According to DFT-HSE06, interstitial gold in ZB AsGa (minimum-energy configuration at every charge state) has a change in formation energy at a hydrostatic volume change of -1.5% (charge +1, Fermi level at the valence band top) of 156 meV, a change in formation energy at a hydrostatic volume change of +1.5% (charge +1, Fermi level at the valence band top) of -149 meV, a change in formation energy at -2% biaxial strain in the (001) plane in the most favourable orientation (charge +1, Fermi level at the valence band top) of 324 meV, a change in formation energy at +2% biaxial strain in the (001) plane in the most favourable orientation (charge +1, Fermi level at the valence band top) of -88 meV, a change in formation energy at -1% strain under uniaxial stress along [110] in the most favourable orientation (charge +1, Fermi level at the valence band top) of 108 meV and a change in formation energy at +1% strain under uniaxial stress along [110] in the most favourable orientation (charge +1, Fermi level at the valence band top) of -31 meV.
At the DFT-HSE06 level, a complex of a zinc dopant on a tin site and a vacancy on the oxygen sublattice in rutile O2Sn (minimum-energy configuration at every charge state) (remark: the supercell may bias an open shell's anisotropy; not checked against measurements) shows a change in formation energy at a hydrostatic volume change of -1.5% (charge +1, Fermi level at the valence band top) of 32 meV, a change in formation energy at a hydrostatic volume change of +1.5% (charge +1, Fermi level at the valence band top) of -51 meV, a change in formation energy at +2% biaxial strain in the (001) plane (charge +1, Fermi level at the valence band top) of -131 meV, a change in formation energy at -1% strain under uniaxial stress along [100] in the most favourable orientation (charge +1, Fermi level at the valence band top) of -1 meV and a change in formation energy at +1% strain under uniaxial stress along [100] in the most favourable orientation (charge +1, Fermi level at the valence band top) of -17 meV.
According to DFT-HSE06, a complex of an yttrium dopant on a hafnium site and a vacancy on the oxygen sublattice in HfO4Si (#141) (minimum-energy configuration at every charge state) (remark: not checked against measurements) has a change in formation energy at a hydrostatic volume change of -1.5% (charge +1, Fermi level at the valence band top) of 169 meV, a change in formation energy at a hydrostatic volume change of +1.5% (charge +1, Fermi level at the valence band top) of -182 meV, a change in formation energy at -2% biaxial strain in the (001) plane (charge +1, Fermi level at the valence band top) of 221 meV, a change in formation energy at +2% biaxial strain in the (001) plane (charge +1, Fermi level at the valence band top) of -263 meV, a change in formation energy at -1% strain under uniaxial stress along [100] in the most favourable orientation (charge +1, Fermi level at the valence band top) of 5 meV and a change in formation energy at +1% strain under uniaxial stress along [100] in the most favourable orientation (charge +1, Fermi level at the valence band top) of -124 meV.
At the DFT-HSE06 level, a complex of selenium at a substitutional site and zinc at a substitutional site in diamond cubic Si (minimum-energy configuration at every charge state) shows a change in formation energy at a hydrostatic volume change of -1.5% (charge 0) of 58 meV, a change in formation energy at a hydrostatic volume change of +1.5% (charge 0) of -61 meV, a change in formation energy at -2% biaxial strain in the (001) plane in the most favourable orientation (charge 0) of 82 meV, a change in formation energy at +2% biaxial strain in the (001) plane in the most favourable orientation (charge 0) of -118 meV, a change in formation energy at -1% strain under uniaxial stress along [110] in the most favourable orientation (charge 0) of 18 meV and a change in formation energy at +1% strain under uniaxial stress along [110] in the most favourable orientation (charge 0) of -28 meV.
At the DFT-HSE06 level, a complex of a sodium dopant on a calcium site and a native fluorine interstitial in CaF2 (#225) (minimum-energy configuration at every charge state) (remark: the supercell may bias an open shell's anisotropy; not checked against measurements) shows a change in formation energy at a hydrostatic volume change of -1.5% (charge +1, Fermi level at the valence band top) of 123 meV, a change in formation energy at a hydrostatic volume change of +1.5% (charge +1, Fermi level at the valence band top) of -124 meV, a change in formation energy at -2% biaxial strain in the (001) plane in the most favourable orientation (charge +1, Fermi level at the valence band top) of 255 meV, a change in formation energy at +2% biaxial strain in the (001) plane in the most favourable orientation (charge +1, Fermi level at the valence band top) of -216 meV, a change in formation energy at -1% strain under uniaxial stress along [110] in the most favourable orientation (charge +1, Fermi level at the valence band top) of 25 meV and a change in formation energy at +1% strain under uniaxial stress along [110] in the most favourable orientation (charge +1, Fermi level at the valence band top) of -30 meV.
At the DFT-HSE06 level, a chromium dopant on an aluminum site in rhombohedral AlLaO3 (#167) (minimum-energy configuration at every charge state) (remark: rough, as the host's stress is far from linear; the supercell may bias an open shell's anisotropy; not checked against measurements) shows a change in formation energy at a hydrostatic volume change of -1.5% (charge +1, Fermi level at the valence band top) of 35 meV, a change in formation energy at a hydrostatic volume change of +1.5% (charge +1, Fermi level at the valence band top) of -33 meV, a change in formation energy at +2% biaxial strain in the (001) plane (charge +1, Fermi level at the valence band top) of 9 meV, a change in formation energy at -1% strain under uniaxial stress along [100] in the most favourable orientation (charge +1, Fermi level at the valence band top) of 68 meV and a change in formation energy at +1% strain under uniaxial stress along [100] in the most favourable orientation (charge +1, Fermi level at the valence band top) of 14 meV.
According to DFT-HSE06, a complex of a hafnium dopant on an aluminum site and a vacancy on the oxygen sublattice in theta-Al2O3 (minimum-energy configuration at every charge state) (remark: not checked against measurements) has a change in formation energy at a hydrostatic volume change of -1.5% (charge -1, Fermi level at the valence band top) of 157 meV, a change in formation energy at a hydrostatic volume change of +1.5% (charge -1, Fermi level at the valence band top) of -160 meV, a change in formation energy at -2% biaxial strain in the (001) plane (charge -1, Fermi level at the valence band top) of 478 meV, a change in formation energy at +2% biaxial strain in the (001) plane (charge -1, Fermi level at the valence band top) of -529 meV, a change in formation energy at -1% strain under uniaxial stress along [100] (charge -1, Fermi level at the valence band top) of -1 meV and a change in formation energy at +1% strain under uniaxial stress along [100] (charge -1, Fermi level at the valence band top) of 1 meV.
At the DFT-HSE06 level, a complex of a germanium dopant on a gallium site and a manganese dopant on a gallium site in alpha-GaN (minimum-energy configuration at every charge state) (remark: the pair may not be bound; not checked against measurements) shows a change in formation energy at a hydrostatic volume change of -1.5% (charge +2, Fermi level at the valence band top) of -9 meV, a change in formation energy at a hydrostatic volume change of +1.5% (charge +2, Fermi level at the valence band top) of 8 meV, a change in formation energy at -2% biaxial strain in the (001) plane (charge +2, Fermi level at the valence band top) of 177 meV, a change in formation energy at +2% biaxial strain in the (001) plane (charge +2, Fermi level at the valence band top) of 86 meV, a change in formation energy at -1% strain under uniaxial stress along [100] in the most favourable orientation (charge +2, Fermi level at the valence band top) of 70 meV and a change in formation energy at +1% strain under uniaxial stress along [100] in the most favourable orientation (charge +2, Fermi level at the valence band top) of 4 meV.
At the DFT-HSE06 level, C on O's site next to La on Zr's site in monoclinic ZrO2 (P21/c) (in its lowest form at each charge) (remark: the supercell may bias an open shell's anisotropy; not checked against measurements) shows a change in formation energy at a hydrostatic volume change of -1.5% (charge 0) of 340 meV, a change in formation energy at a hydrostatic volume change of +1.5% (charge 0) of -372 meV, a change in formation energy at +2% biaxial strain in the (001) plane (charge 0) of -492 meV, a change in formation energy at -1% strain under uniaxial stress along [100] (charge 0) of 64 meV and a change in formation energy at +1% strain under uniaxial stress along [100] (charge 0) of -78 meV.
According to DFT-HSE06, a complex of an arsenic dopant on a silicon site and interstitial nitrogen in 4H-CSi (minimum-energy configuration at every charge state) (remark: not checked against measurements) has a change in formation energy at a hydrostatic volume change of -1.5% (charge +1, Fermi level at the valence band top) of 290 meV, a change in formation energy at a hydrostatic volume change of +1.5% (charge +1, Fermi level at the valence band top) of -279 meV, a change in formation energy at -2% biaxial strain in the (001) plane (charge +1, Fermi level at the valence band top) of 827 meV, a change in formation energy at +2% biaxial strain in the (001) plane (charge +1, Fermi level at the valence band top) of -647 meV, a change in formation energy at -1% strain under uniaxial stress along [100] in the most favourable orientation (charge +1, Fermi level at the valence band top) of 101 meV and a change in formation energy at +1% strain under uniaxial stress along [100] in the most favourable orientation (charge +1, Fermi level at the valence band top) of -171 meV.
According to DFT-HSE06, a bismuth dopant on an indium site in zincblende InP (minimum-energy configuration at every charge state) has a change in formation energy at a hydrostatic volume change of -1.5% (charge +1, Fermi level at the valence band top) of 86 meV, a change in formation energy at a hydrostatic volume change of +1.5% (charge +1, Fermi level at the valence band top) of -82 meV, a change in formation energy at -2% biaxial strain in the (001) plane (charge +1, Fermi level at the valence band top) of 173 meV, a change in formation energy at +2% biaxial strain in the (001) plane (charge +1, Fermi level at the valence band top) of 18 meV, a change in formation energy at -1% strain under uniaxial stress along [110] (charge +1, Fermi level at the valence band top) of 75 meV and a change in formation energy at +1% strain under uniaxial stress along [110] (charge +1, Fermi level at the valence band top) of 4 meV.
At the DFT-HSE06 level, a complex of an aluminum dopant on a silicon site and a fluorine dopant on an oxygen site in sinoite (N2OSi2) (minimum-energy configuration at every charge state) (remark: not checked against measurements) shows a change in formation energy at a hydrostatic volume change of -1.5% (charge 0) of 84 meV, a change in formation energy at a hydrostatic volume change of +1.5% (charge 0) of -95 meV, a change in formation energy at -2% biaxial strain in the (001) plane (charge 0) of 107 meV, a change in formation energy at +2% biaxial strain in the (001) plane (charge 0) of -206 meV, a change in formation energy at -1% strain under uniaxial stress along [100] (charge 0) of -2 meV and a change in formation energy at +1% strain under uniaxial stress along [100] (charge 0) of -6 meV.
At the DFT-HSE06 level, a complex of an aluminum dopant on a zinc site and interstitial hydrogen in zincblende SZn (minimum-energy configuration at every charge state) (remark: the pair may not be bound; not checked against measurements) shows a change in formation energy at a hydrostatic volume change of -1.5% (charge +2, Fermi level at the valence band top) of 132 meV, a change in formation energy at a hydrostatic volume change of +1.5% (charge +2, Fermi level at the valence band top) of -130 meV, a change in formation energy at +2% biaxial strain in the (001) plane in the most favourable orientation (charge +2, Fermi level at the valence band top) of 11 meV, a change in formation energy at -1% strain under uniaxial stress along [110] in the most favourable orientation (charge +2, Fermi level at the valence band top) of 110 meV and a change in formation energy at +1% strain under uniaxial stress along [110] in the most favourable orientation (charge +2, Fermi level at the valence band top) of -10 meV.
According to DFT-HSE06, a complex of a lanthanum dopant on a hafnium site and a lanthanum dopant on a hafnium site in polar orthorhombic HfO2 (#29) (minimum-energy configuration at every charge state) (remark: the pair may not be bound; not checked against measurements) has a change in formation energy at a hydrostatic volume change of -1.5% (charge -2, Fermi level at the valence band top) of 630 meV, a change in formation energy at a hydrostatic volume change of +1.5% (charge -2, Fermi level at the valence band top) of -600 meV, a change in formation energy at -2% biaxial strain in the (001) plane (charge -2, Fermi level at the valence band top) of 1001 meV, a change in formation energy at +2% biaxial strain in the (001) plane (charge -2, Fermi level at the valence band top) of -1009 meV, a change in formation energy at -1% strain under uniaxial stress along [100] (charge -2, Fermi level at the valence band top) of 124 meV and a change in formation energy at +1% strain under uniaxial stress along [100] (charge -2, Fermi level at the valence band top) of -119 meV.
At the DFT-HSE06 level, the gallium–vacancy pair in Ge-I (minimum-energy configuration at every charge state) shows a change in formation energy at a hydrostatic volume change of -1.5% (charge 0) of -89 meV, a change in formation energy at a hydrostatic volume change of +1.5% (charge 0) of 64 meV, a change in formation energy at -2% biaxial strain in the (001) plane in the most favourable orientation (charge 0) of -338 meV, a change in formation energy at +2% biaxial strain in the (001) plane in the most favourable orientation (charge 0) of 1 meV, a change in formation energy at -1% strain under uniaxial stress along [110] in the most favourable orientation (charge 0) of -105 meV and a change in formation energy at +1% strain under uniaxial stress along [110] in the most favourable orientation (charge 0) of -9 meV.
At the DFT-HSE06 level, a complex of an arsenic dopant on a silicon site and a vacancy on the silicon sublattice in alpha-quartz O2Si (#154) (minimum-energy configuration at every charge state) (remark: depends on the cell's size; the supercell may bias an open shell's anisotropy; not checked against measurements) shows a change in formation energy at a hydrostatic volume change of -1.5% (charge +1, Fermi level at the valence band top) of -80 meV, a change in formation energy at a hydrostatic volume change of +1.5% (charge +1, Fermi level at the valence band top) of 121 meV, a change in formation energy at -2% biaxial strain in the (001) plane (charge +1, Fermi level at the valence band top) of 42 meV, a change in formation energy at +2% biaxial strain in the (001) plane (charge +1, Fermi level at the valence band top) of 174 meV, a change in formation energy at -1% strain under uniaxial stress along [100] in the most favourable orientation (charge +1, Fermi level at the valence band top) of -60 meV and a change in formation energy at +1% strain under uniaxial stress along [100] in the most favourable orientation (charge +1, Fermi level at the valence band top) of -32 meV.
At the DFT-HSE06 level, a complex of a magnesium dopant on a gallium site and a vacancy on the gallium sublattice in zincblende GaP (minimum-energy configuration at every charge state) (remark: not checked against measurements) shows a change in formation energy at a hydrostatic volume change of -1.5% (charge -2, Fermi level at the valence band top) of -126 meV, a change in formation energy at a hydrostatic volume change of +1.5% (charge -2, Fermi level at the valence band top) of 104 meV, a change in formation energy at -2% biaxial strain in the (001) plane in the most favourable orientation (charge -2, Fermi level at the valence band top) of -673 meV, a change in formation energy at +2% biaxial strain in the (001) plane in the most favourable orientation (charge -2, Fermi level at the valence band top) of -284 meV, a change in formation energy at -1% strain under uniaxial stress along [110] in the most favourable orientation (charge -2, Fermi level at the valence band top) of -356 meV and a change in formation energy at +1% strain under uniaxial stress along [110] in the most favourable orientation (charge -2, Fermi level at the valence band top) of -87 meV.
At the DFT-HSE06 level, S on N's site next to a vacancy of B in BN (F-43m) (in its lowest form at each charge) (remark: not checked against measurements) shows a change in formation energy at a hydrostatic volume change of -1.5% (charge -2, Fermi level at the valence band top) of 337 meV, a change in formation energy at a hydrostatic volume change of +1.5% (charge -2, Fermi level at the valence band top) of -340 meV, a change in formation energy at -2% biaxial strain in the (001) plane in the most favourable orientation (charge -2, Fermi level at the valence band top) of 459 meV, a change in formation energy at +2% biaxial strain in the (001) plane in the most favourable orientation (charge -2, Fermi level at the valence band top) of -1100 meV, a change in formation energy at -1% strain under uniaxial stress along [110] in the most favourable orientation (charge -2, Fermi level at the valence band top) of 13 meV and a change in formation energy at +1% strain under uniaxial stress along [110] in the most favourable orientation (charge -2, Fermi level at the valence band top) of -332 meV.
At the DFT-HSE06 level, Ge on In's site next to N on O's site in bixbyite In2O3 (Ia-3) (in its lowest form at each charge) (remark: the supercell may bias an open shell's anisotropy; not checked against measurements) shows a change in formation energy at a hydrostatic volume change of -1.5% (charge +3, Fermi level at the valence band top) of 66 meV, a change in formation energy at a hydrostatic volume change of +1.5% (charge +3, Fermi level at the valence band top) of -74 meV, a change in formation energy at -2% biaxial strain in the (001) plane in the most favourable orientation (charge +3, Fermi level at the valence band top) of -46 meV, a change in formation energy at +2% biaxial strain in the (001) plane in the most favourable orientation (charge +3, Fermi level at the valence band top) of -159 meV, a change in formation energy at -1% strain under uniaxial stress along [110] in the most favourable orientation (charge +3, Fermi level at the valence band top) of -41 meV and a change in formation energy at +1% strain under uniaxial stress along [110] in the most favourable orientation (charge +3, Fermi level at the valence band top) of -74 meV.
At the DFT-PBEsol level, Rh on Pt's site in Pt (Fm-3m) (remark: this method missed its lab check) shows a change in formation energy at a hydrostatic volume change of -1.5% of -42 meV, a change in formation energy at a hydrostatic volume change of +1.5% of 39 meV, a change in formation energy at -2% biaxial strain in the (111) plane of -35 meV, a change in formation energy at +2% biaxial strain in the (111) plane of 47 meV, a change in formation energy at -1% strain under uniaxial stress along [100] of -4 meV and a change in formation energy at +1% strain under uniaxial stress along [100] of 5 meV.
According to DFT-HSE06, a complex of a hafnium dopant on an aluminum site and a native nitrogen interstitial in wurtzite AlN (minimum-energy configuration at every charge state) (remark: not checked against measurements) has a change in formation energy at a hydrostatic volume change of -1.5% (charge -2, Fermi level at the valence band top) of 345 meV, a change in formation energy at a hydrostatic volume change of +1.5% (charge -2, Fermi level at the valence band top) of -338 meV, a change in formation energy at -2% biaxial strain in the (001) plane (charge -2, Fermi level at the valence band top) of 1273 meV, a change in formation energy at +2% biaxial strain in the (001) plane (charge -2, Fermi level at the valence band top) of -1307 meV, a change in formation energy at -1% strain under uniaxial stress along [100] in the most favourable orientation (charge -2, Fermi level at the valence band top) of 192 meV and a change in formation energy at +1% strain under uniaxial stress along [100] in the most favourable orientation (charge -2, Fermi level at the valence band top) of -261 meV.
At the DFT-HSE06 level, Al on Si's site next to P on Si's site in ZrSiO4 (I41/amd) (in its lowest form at each charge) (remark: the pair may not be bound; not checked against measurements) shows a change in formation energy at a hydrostatic volume change of -1.5% (charge -2, Fermi level at the valence band top) of 229 meV, a change in formation energy at a hydrostatic volume change of +1.5% (charge -2, Fermi level at the valence band top) of -242 meV, a change in formation energy at -2% biaxial strain in the (001) plane (charge -2, Fermi level at the valence band top) of 137 meV, a change in formation energy at +2% biaxial strain in the (001) plane (charge -2, Fermi level at the valence band top) of -172 meV, a change in formation energy at -1% strain under uniaxial stress along [100] in the most favourable orientation (charge -2, Fermi level at the valence band top) of 23 meV and a change in formation energy at +1% strain under uniaxial stress along [100] in the most favourable orientation (charge -2, Fermi level at the valence band top) of -55 meV.
At the DFT-HSE06 level, C on N's site next to C on N's site in beta-Si3N4 (P63/m) (in its lowest form at each charge) (remark: not checked against measurements) shows a change in formation energy at a hydrostatic volume change of -1.5% (charge 0) of 97 meV, a change in formation energy at a hydrostatic volume change of +1.5% (charge 0) of -99 meV, a change in formation energy at -2% biaxial strain in the (001) plane (charge 0) of 578 meV, a change in formation energy at +2% biaxial strain in the (001) plane (charge 0) of -643 meV, a change in formation energy at -1% strain under uniaxial stress along [100] in the most favourable orientation (charge 0) of 86 meV and a change in formation energy at +1% strain under uniaxial stress along [100] in the most favourable orientation (charge 0) of -91 meV.
At the DFT-HSE06 level, a selenium divacancy in cubic SeZn (minimum-energy configuration at every charge state) (remark: it may have changed its form; not checked against measurements) shows a change in formation energy at a hydrostatic volume change of -1.5% (charge 0) of -190 meV.
According to DFT-HSE06, a chromium dopant on a germanium site in argutite (GeO2) (minimum-energy configuration at every charge state) (remark: the supercell may bias an open shell's anisotropy; not checked against measurements) has a change in formation energy at a hydrostatic volume change of -1.5% (charge 0) of 1 meV, a change in formation energy at a hydrostatic volume change of +1.5% (charge 0) of 0 meV, a change in formation energy at -2% biaxial strain in the (001) plane (charge 0) of -33 meV, a change in formation energy at +2% biaxial strain in the (001) plane (charge 0) of 44 meV, a change in formation energy at -1% strain under uniaxial stress along [100] (charge 0) of -5 meV and a change in formation energy at +1% strain under uniaxial stress along [100] (charge 0) of 5 meV.
At the DFT-HSE06 level, a complex of a beryllium dopant on a gallium site and a vacancy on the arsenic sublattice in CuAu-I ordered In0.5Ga0.5As (#115) (alloy with ordered site occupancies, energetically preferred defect structure taken separately for each charge) (remark: a charge isn't stable at this strain; not checked against measurements) shows a change in formation energy at a hydrostatic volume change of -1.5% (charge +2, Fermi level at the valence band top) of 72 meV, a change in formation energy at -2% biaxial strain in the (001) plane (charge +2, Fermi level at the valence band top) of 220 meV and a change in formation energy at -1% strain under uniaxial stress along [100] of the tetragonal cell in the most favourable orientation (charge +2, Fermi level at the valence band top) of 94 meV.
According to DFT-HSE06, Ca on Y's site next to F on O's site in cubic Y2O3 (Ia-3) (in its lowest form at each charge) (remark: the supercell may bias an open shell's anisotropy; not checked against measurements) has a change in formation energy at a hydrostatic volume change of -1.5% (charge +1, Fermi level at the valence band top) of 57 meV, a change in formation energy at a hydrostatic volume change of +1.5% (charge +1, Fermi level at the valence band top) of -62 meV, a change in formation energy at -2% biaxial strain in the (001) plane in the most favourable orientation (charge +1, Fermi level at the valence band top) of 13 meV, a change in formation energy at -1% strain under uniaxial stress along [110] in the most favourable orientation (charge +1, Fermi level at the valence band top) of 9 meV and a change in formation energy at +1% strain under uniaxial stress along [110] in the most favourable orientation (charge +1, Fermi level at the valence band top) of -24 meV.
At the DFT-HSE06 level, Ge on B's site in cubic BAs (F-43m) (in its lowest form at each charge) (remark: not checked against measurements) shows a change in formation energy at a hydrostatic volume change of -1.5% (charge +1, Fermi level at the valence band top) of 224 meV, a change in formation energy at a hydrostatic volume change of +1.5% (charge +1, Fermi level at the valence band top) of -217 meV, a change in formation energy at -2% biaxial strain in the (001) plane (charge +1, Fermi level at the valence band top) of 568 meV, a change in formation energy at +2% biaxial strain in the (001) plane (charge +1, Fermi level at the valence band top) of -245 meV, a change in formation energy at -1% strain under uniaxial stress along [110] (charge +1, Fermi level at the valence band top) of 181 meV and a change in formation energy at +1% strain under uniaxial stress along [110] (charge +1, Fermi level at the valence band top) of -62 meV.
According to DFT-HSE06, Cu on Zn's site in ZnTe (F-43m) (in its lowest form at each charge) (remark: not checked against measurements) has a change in formation energy at a hydrostatic volume change of -1.5% (charge 0) of -31 meV, a change in formation energy at a hydrostatic volume change of +1.5% (charge 0) of 29 meV, a change in formation energy at -2% biaxial strain in the (001) plane in the most favourable orientation (charge 0) of -92 meV, a change in formation energy at +2% biaxial strain in the (001) plane in the most favourable orientation (charge 0) of -48 meV, a change in formation energy at -1% strain under uniaxial stress along [110] in the most favourable orientation (charge 0) of -44 meV and a change in formation energy at +1% strain under uniaxial stress along [110] in the most favourable orientation (charge 0) of -12 meV.
According to DFT-HSE06, a complex of a nitrogen dopant on an oxygen site and a sodium dopant on a magnesium site in B1 MgO (minimum-energy configuration at every charge state) (remark: the supercell may bias an open shell's anisotropy; not checked against measurements) has a change in formation energy at a hydrostatic volume change of -1.5% (charge -1, Fermi level at the valence band top) of 134 meV, a change in formation energy at a hydrostatic volume change of +1.5% (charge -1, Fermi level at the valence band top) of -133 meV, a change in formation energy at -2% biaxial strain in the (001) plane in the most favourable orientation (charge -1, Fermi level at the valence band top) of 195 meV, a change in formation energy at +2% biaxial strain in the (001) plane in the most favourable orientation (charge -1, Fermi level at the valence band top) of -265 meV, a change in formation energy at -1% strain under uniaxial stress along [110] in the most favourable orientation (charge -1, Fermi level at the valence band top) of 20 meV and a change in formation energy at +1% strain under uniaxial stress along [110] in the most favourable orientation (charge -1, Fermi level at the valence band top) of -105 meV.
According to DFT-HSE06, a complex of aluminum at a substitutional site and nitrogen at a substitutional site in diamond (C) (minimum-energy configuration at every charge state) has a change in formation energy at a hydrostatic volume change of -1.5% (charge 0) of 410 meV, a change in formation energy at a hydrostatic volume change of +1.5% (charge 0) of -402 meV, a change in formation energy at -2% biaxial strain in the (001) plane in the most favourable orientation (charge 0) of 949 meV, a change in formation energy at +2% biaxial strain in the (001) plane in the most favourable orientation (charge 0) of -955 meV, a change in formation energy at -1% strain under uniaxial stress along [110] in the most favourable orientation (charge 0) of 224 meV and a change in formation energy at +1% strain under uniaxial stress along [110] in the most favourable orientation (charge 0) of -247 meV.
At the DFT-HSE06 level, a complex of a germanium dopant on a lanthanum site and a nitrogen dopant on an oxygen site in A-La2O3 (minimum-energy configuration at every charge state) (remark: the supercell may bias an open shell's anisotropy; not checked against measurements) shows a change in formation energy at a hydrostatic volume change of -1.5% (charge +3, Fermi level at the valence band top) of 73 meV, a change in formation energy at a hydrostatic volume change of +1.5% (charge +3, Fermi level at the valence band top) of -91 meV, a change in formation energy at -2% biaxial strain in the (001) plane (charge +3, Fermi level at the valence band top) of -69 meV, a change in formation energy at +2% biaxial strain in the (001) plane (charge +3, Fermi level at the valence band top) of 224 meV, a change in formation energy at -1% strain under uniaxial stress along [100] in the most favourable orientation (charge +3, Fermi level at the valence band top) of 28 meV and a change in formation energy at +1% strain under uniaxial stress along [100] in the most favourable orientation (charge +3, Fermi level at the valence band top) of -35 meV.